Relaxed structures from a DFT study of C on As's site next to interstitial H in BAs (F-43m)

They can include metastable forms, forms that only their symmetry keeps from distorting, and reference structures, such as a clean host or a free molecule. Many lattices were held, and may come from another functional. Learned potentials proposed many of the starting structures, and made any amorphous part.

A supercell with the defect (31 As, 32 B, 1 C and 1 H atoms), relaxed in r2SCAN:
65
Lattice="0 9.569 0 -9.569 0 0 0 0 9.569" pbc="T T T"
B -4.768 0.016 0.002
B -7.185 2.395 0.008
B -2.389 7.168 0.008
B -2.274 2.511 0.235
H -0.695 4.089 0.695
As -8.444 1.244 1.195
As -3.583 1.202 1.228
As -5.984 3.583 1.201
As -3.541 5.91 1.195
As -8.348 6.006 1.199
As -5.97 8.383 1.2
As -1.201 8.37 1.201
C -1.406 3.379 1.405
B -0.235 2.511 2.273
B -2.274 4.549 2.273
B -7.209 0.023 2.39
B -4.803 2.376 2.408
B -7.185 4.776 2.389
B -4.762 7.145 2.39
B -0.008 7.168 2.389
B -2.408 9.551 2.408
As -8.444 3.589 3.54
As -1.195 5.91 3.54
As -6.003 1.189 3.595
As -1.228 1.202 3.583
As -3.583 3.556 3.583
As -5.981 5.97 3.584
As -8.384 8.372 3.584
As -3.595 8.351 3.595
B -0.002 0.016 4.768
B -7.209 2.395 4.762
B -2.408 2.376 4.803
B -9.567 4.786 4.784
B -4.768 4.783 4.768
B -2.39 7.145 4.762
B -7.173 7.181 4.774
B -4.788 9.565 4.788
As -8.384 1.2 5.981
As -3.595 1.189 6.003
As -5.97 3.585 5.97
As -1.201 3.583 5.984
As -8.37 5.983 5.967
As -3.584 5.97 5.981
As -5.982 8.371 5.982
As -1.2 8.383 5.97
B -7.173 0.01 7.173
B -2.39 0.023 7.209
B -4.762 2.395 7.209
B -0.008 2.395 7.185
B -7.154 4.805 7.154
B -2.389 4.776 7.185
B -9.549 7.2 7.154
B -4.774 7.181 7.173
As -8.348 3.585 8.348
As -1.199 6.006 8.348
As -5.981 1.2 8.384
As -1.195 1.244 8.443
As -3.541 3.589 8.443
As -5.967 5.983 8.37
As -8.37 8.387 8.37
As -3.584 8.372 8.384
B -9.439 4.915 9.439
B -7.154 7.199 9.549
B -9.567 0.001 9.567
B -4.784 4.786 9.567

A supercell with the defect (31 As, 32 B, 1 C and 1 H atoms), relaxed in HSE06:
65
Lattice="0 9.569 0 -9.569 0 0 0 0 9.569" pbc="T T T"
B -4.768 0.017 0.002
B -7.185 2.395 0.008
B -2.389 7.169 0.008
B -2.273 2.511 0.234
H -0.697 4.088 0.696
As -8.444 1.244 1.196
As -3.582 1.202 1.228
As -5.984 3.583 1.201
As -3.541 5.909 1.196
As -8.347 6.007 1.201
As -5.97 8.383 1.2
As -1.202 8.369 1.201
C -1.403 3.382 1.403
B -0.235 2.511 2.273
B -2.273 4.55 2.273
B -7.209 0.023 2.389
B -4.803 2.376 2.408
B -7.185 4.776 2.389
B -4.762 7.145 2.389
B -0.008 7.168 2.389
B -2.408 9.551 2.408
As -8.444 3.588 3.541
As -1.196 5.909 3.541
As -6.003 1.189 3.595
As -1.228 1.202 3.582
As -3.582 3.556 3.582
As -5.982 5.969 3.585
As -8.384 8.372 3.585
As -3.596 8.351 3.595
B -0.002 0.017 4.768
B -7.209 2.395 4.762
B -2.408 2.376 4.803
B -9.568 4.786 4.784
B -4.768 4.782 4.768
B -2.389 7.145 4.762
B -7.173 7.181 4.774
B -4.788 9.565 4.788
As -8.384 1.2 5.981
As -3.596 1.189 6.003
As -5.97 3.584 5.97
As -1.201 3.583 5.984
As -8.37 5.983 5.967
As -3.585 5.969 5.981
As -5.983 8.371 5.983
As -1.2 8.383 5.97
B -7.173 0.01 7.173
B -2.389 0.023 7.209
B -4.762 2.395 7.209
B -0.008 2.395 7.185
B -7.154 4.804 7.154
B -2.389 4.776 7.185
B -9.549 7.199 7.154
B -4.774 7.181 7.173
As -8.346 3.584 8.346
As -1.201 6.007 8.346
As -5.981 1.2 8.384
As -1.196 1.244 8.444
As -3.541 3.588 8.444
As -5.967 5.983 8.37
As -8.37 8.386 8.37
As -3.585 8.372 8.384
B -9.438 4.915 9.438
B -7.154 7.199 9.549
B -9.568 0 9.568
B -4.784 4.786 9.568

A supercell with the defect (31 As, 32 B, 1 C and 1 H atoms), relaxed in PBEsol:
65
Lattice="0 9.569 0 -9.569 0 0 0 0 9.569" pbc="T T T"
B -4.767 0.017 0.001
B -7.185 2.395 0.009
B -2.39 7.168 0.009
B -2.27 2.515 0.239
H -0.693 4.092 0.692
As -8.446 1.246 1.198
As -3.582 1.202 1.228
As -5.984 3.583 1.201
As -3.538 5.907 1.198
As -8.347 6.007 1.2
As -5.97 8.384 1.201
As -1.201 8.37 1.201
C -1.412 3.373 1.412
B -0.239 2.515 2.27
B -2.27 4.545 2.27
B -7.21 0.024 2.389
B -4.803 2.376 2.408
B -7.185 4.776 2.389
B -4.761 7.143 2.389
B -0.009 7.168 2.389
B -2.408 9.55 2.408
As -8.446 3.587 3.538
As -1.198 5.907 3.538
As -6.003 1.189 3.595
As -1.228 1.202 3.582
As -3.582 3.557 3.582
As -5.982 5.969 3.584
As -8.384 8.372 3.584
As -3.596 8.35 3.595
B -0.001 0.017 4.767
B -7.21 2.396 4.761
B -2.408 2.377 4.803
B -9.568 4.786 4.784
B -4.767 4.784 4.767
B -2.389 7.143 4.761
B -7.172 7.181 4.774
B -4.788 9.566 4.788
As -8.384 1.2 5.982
As -3.596 1.189 6.003
As -5.97 3.583 5.969
As -1.201 3.583 5.984
As -8.37 5.983 5.966
As -3.585 5.969 5.982
As -5.983 8.371 5.983
As -1.201 8.384 5.969
B -7.172 0.01 7.173
B -2.389 0.024 7.21
B -4.761 2.396 7.21
B -0.009 2.395 7.185
B -7.153 4.805 7.153
B -2.389 4.776 7.185
B -9.549 7.201 7.153
B -4.774 7.181 7.173
As -8.347 3.584 8.347
As -1.2 6.007 8.347
As -5.982 1.2 8.384
As -1.198 1.246 8.446
As -3.538 3.587 8.446
As -5.967 5.983 8.37
As -8.371 8.387 8.37
As -3.585 8.372 8.384
B -9.439 4.915 9.438
B -7.153 7.2 9.549
B -9.568 0.001 9.568
B -4.784 4.786 9.568

A supercell with the defect (31 As, 32 B, 1 C and 1 H atoms), relaxed in RPBE:
65
Lattice="0 9.569 0 -9.569 0 0 0 0 9.569" pbc="T T T"
B -4.768 0.017 0.001
B 0.001 0.001 -0.001
B -7.186 2.394 0.009
B -4.784 4.785 -0.001
B -2.39 7.168 0.009
B -2.269 2.515 0.236
H -0.691 4.094 0.69
As -8.445 1.246 1.199
As -3.582 1.203 1.226
As -5.984 3.583 1.201
As -3.539 5.908 1.199
As -8.347 6.006 1.2
As -5.97 8.384 1.201
As -1.201 8.37 1.201
C -1.406 3.378 1.406
B -0.236 2.515 2.269
B -2.27 4.549 2.269
B -7.21 0.023 2.389
B -4.803 2.377 2.408
B -7.186 4.775 2.39
B -4.761 7.143 2.389
B -0.009 7.168 2.39
B -2.408 9.551 2.408
As -8.445 3.586 3.538
As -1.199 5.908 3.538
As -6.003 1.189 3.595
As -1.227 1.203 3.581
As -3.582 3.558 3.581
As -5.982 5.969 3.584
As -8.384 8.372 3.584
As -3.595 8.351 3.595
B -0.001 0.017 4.768
B -7.21 2.396 4.761
B -2.408 2.377 4.803
B -4.768 4.783 4.768
B 0.001 4.785 4.783
B -2.389 7.144 4.761
B -7.173 7.181 4.774
B -4.788 9.565 4.788
As -8.384 1.2 5.982
As -3.595 1.189 6.003
As -5.97 3.583 5.97
As -1.201 3.583 5.983
As -8.371 5.983 5.966
As -3.585 5.969 5.982
As -5.983 8.371 5.983
As -1.201 8.384 5.97
B -7.173 0.01 7.173
B -2.389 0.023 7.21
B -4.761 2.396 7.21
B -0.009 2.394 7.186
B -7.154 4.804 7.154
B -2.39 4.776 7.185
B -9.55 7.2 7.154
B -4.774 7.181 7.173
As -8.347 3.584 8.347
As -1.201 6.006 8.347
As -5.982 1.2 8.384
As -1.198 1.246 8.445
As -3.538 3.586 8.445
As -5.966 5.983 8.371
As -8.371 8.387 8.371
As -3.585 8.372 8.384
B -9.443 4.91 9.443
B -7.154 7.199 9.55
